DFT results

[PBEsol] Sc2Fe7 (space group C2/m): average Sc-site bond length (16 nearest neighbors) = 2.857 Å